compound, system, functional, remark, quadrupole coupling C_Q of ¹⁷O [MHz]
amorphous 3:1:1 indium-gallium-zinc oxide, "O atom (bonded to 4 In; 2.76 Å from the defect) at interstitial H (charge -1; as H on metal; nearest metals In at 1.9 Å, In at 2.1 Å, In at 2.9 Å, In at 3.2 Å and In at 3.7 Å)", HSE06 on r2SCAN geometries, such values missed their lab check; a learned potential made the glass; usually not the lowest form at this charge; includes a lasting rearrangement of the glass, -2.06